Calculated properties

With DFT (r2SCAN), we obtain for Cd2OSe (I-42d, No. 122) a cell volume per atom of 22 Å³ per atom. Calculations on GaAlBAs3 (Imm2, No. 44) with MACE-MPA-0 (machine-learned potential) yield a cell volume per atom of 20 Å³ per atom. With DFT (PBEsol), we obtain for Ag5RhCo6Al4 (Fmm2, No. 42) a cell volume per atom of 13 Å³ per atom. With PET-OMat-S (machine-learned potential), we obtain for Co4Ni5Pt (Amm2, No. 38) a cell volume per atom of 11 Å³ per atom. With r²SCAN+rVV10, we obtain for ScGeSe (P4/nmm, No. 129) a cell volume per atom of 19 Å³ per atom. With DFT (PBEsol), we obtain for Sc4PdGa3 (P4/mmm, No. 123) a cell volume per atom of 18 Å³ per atom. Calculations on Zr3ZnO (Cmcm, No. 63) with SevenNet-0 (machine-learned potential) yield a cell volume per atom of 17 Å³ per atom. Calculations on Au3CuIn (Pmmn) with PET-MAD-S 1.6 (machine-learned potential) yield a cell volume per atom of 18 Å³ per atom.